Computed values

Calculations on the Ga interstitial (Ga_i) in Ag2CuPSe4 (No. 82) with a hydrogen-like model (on r2SCAN's band mass) (remark: a hydrogen-like estimate) yield a defect's donor level, below the conduction-band bottom of 0.01 eV. With r2SCAN, we obtain for Ag2BeSnTe4 (No. 121) a formation energy of -0.21 eV/atom. Calculations on Y2OBr2 (C2/m) with r2SCAN+rVV10 yield a formation energy of -2.51 eV/atom. Calculations on pyrite-type ZnSe2 (No. 205) with r2SCAN+rVV10 yield a density of 6.01 g/cm³, an energy above competing phases of 107 meV/atom and a cohesive energy of 2.81 eV/atom. Calculations on Pd3CuGa (No. 63) with r2SCAN+rVV10 yield a bulk modulus of 183 GPa. With r2SCAN+rVV10, we obtain for ZnIn2Se4 (No. 82) a binding energy of a hydrogen-like donor of 19.6 meV, an orbital radius of a hydrogen-like donor of 36.0 Å and a static permittivity that screens a point charge of 10.2. With r2SCAN, we obtain for NiNb3Se6 (P6322) a largest atomic moment of 1.15 μB, a magnetisation of 0.00 T, a size of the spin polarisation at Fermi level of 0.00 % and a lead of parallel spins over the best other order of -17 meV per magnetic atom. Calculations on TbRe2SiC (No. 63) with r2SCAN (remark: 4f moments left out) yield a net magnetic moment of 0.00 μB/atom. Calculations on K2Cu2ZrTe4 (No. 42) with DD-r2SCANH with spin-orbit coupling yield a theoretical band gap of 1.53 eV. With r2SCAN, we obtain for Mn2FeZnN (P4/mmm) a largest atomic moment of 3.04 μB, a magnetisation of 0.00 T, a size of the spin polarisation at Fermi level of 0.00 % and a lead of parallel spins over the best other order of -15 meV per magnetic atom. Calculations on Hf24CrSi15 (No. 44) with r2SCAN yield a bulk modulus of 147 GPa. Calculations on Ga4GeSb2Te (I-42m) with a search for surface states (r2SCAN+rVV10) (remark: may differ on a face or cut of like energy; a narrow gap among heavy atoms, without spin-orbit coupling) yield a theoretical reach of empty surface states into the gap of 0.00 eV, a theoretical reach of filled surface states into the gap of 0.00 eV and a theoretical part of the gap that surface states fill of 0.00 eV. With r2SCAN, we obtain for a (201)-oriented GdCuSb2 surface (No. 129) a surface energy of 0.84 J/m2. Calculations on a (11-20)-oriented CdInSbTe surface (No. 160) with r2SCAN yield a surface energy of 0.35 J/m2. Calculations on NbIrZn (Pnma) with r2SCAN yield a shear modulus of 57 GPa and a Young's modulus of 153 GPa. Calculations on ErBiO3 (No. 73) (ISPIN = 1) with r2SCAN yield a volume of 15.7 Å³/atom. With r2SCAN, we obtain for a (100)-oriented HfVTc surface (No. 74) a work function of 3.92 eV. With HSE06, we obtain for spinel Y2CdS4 (Fd-3m) a theoretical band gap of 2.11 eV. With HSE06, we obtain for alpha-Mg2V2O7 (P21/c) a theoretical least direct gap of 4.79 eV. Calculations on a neutral N vacancy in ZrN (P63/mmc) with r2SCAN yield a change of the net moment by a vacancy of 0.00 μB. With full matrix elements in PBEsol, on HSE06's bands, we obtain for BeAl2SiN4 (No. 121) (carriers: electrons) an electron mobility from full matrix elements of 840 cm²/(V s). With r2SCAN, we obtain for Y2PdGe (No. 11) a formation energy of -0.98 eV/atom. With r2SCAN, we obtain for Pt5ZnAs (No. 123) a volume of 15.7 Å³/atom. With r2SCAN, we obtain for ScHfGe4 (No. 38) a bulk modulus of 101 GPa.